Calculations on a surface Ti atom (bonded to 4 O, and to O of the adsorbate; 1.5 Å below the adsorbate-free surface's top heavy atom) beside the adsorbed product of the step OH* + CF3COOH → O2CCF3* + H2O on hydroxyl-covered anatase TiO$_2$(001) with a terminal OH density of 4.7 × 10¹⁴ cm⁻² (coverage 0.78 × 10¹⁴ cm⁻²) with r2SCAN on r2SCAN+rVV10 geometries (remark: the real surface's full reconstruction is left out; the product may have lower forms) yield a net Bader charge of the titanium atom in the ground state of 2.30 e and a Ti Bader charge (core-hole state, incl. hole charge) of 2.09 e.